| compound | space group | system | method | remark | result |
|---|---|---|---|---|---|
| hexagonal ordered Mg₀.₅Hg₀.₅I | #194 | Cl atom occupying an I lattice site, x_Cl = 6.25% | r2SCAN+SOC | doubtful: it relaxed to a cell whose proportions differ from the given one's by over 8% | calculated max. energy gap near E_F 2.919 eV; calculated E_gap (HOMO-LUMO) 2.919 eV |
| orthorhombic indium tin oxide (In₂SnO₅) | #63 | (001) slab, 10.5 Å thick | r²SCAN | - | surface energy σ 1.20 J m⁻² |
| Cs4RuO4 | I4/m | - | r²SCAN | not the ground state; doubtful | electron band mass 5.46 m0 |
| trigonal CrMoCN (112̄0) surface | #156 | 4.2 Å thick | PBEsol | - | electron work function 4.38 eV |